With r²SCAN+rVV10, we obtain for the reaction N-H* + RuCp2 → N-Ru(C5H5)* + CpH (RuCp2 = bis(cyclopentadienyl)ruthenium) at a full inhibitor layer of acetic acid (bound by AcOH + NH2* → C2H3O2* + NH3; 4.3 per nm²) on amorphous Si3N4 with 4.3×10¹⁴ cm⁻² NH2 and 4.3×10¹⁴ cm⁻² NH (cell footprint 1.16 nm²) (remark: one patch of a glass that a learned potential made; the slab has a lower form) a QTAIM charge of the reacting N atom at the transition state of -2.08 e, a QTAIM charge of the reacting H atom at the transition state of 0.36 e, a QTAIM charge of the reacting Ru atom at the transition state of 0.76 e and a QTAIM charge of the reacting C atom at the transition state of -0.17 e.